First-principles data

Compound, Symmetry, Theory, Remark, "E_mix (ref. Cu4In3Sn3Sb2 and Cu4In3Sn3Bi2, both R3m) [meV per atom]"
Cu8In6Sn6BiSb3, Pm, HSE06, doubtful: it includes the strain energy of another functional's geometry, 0.968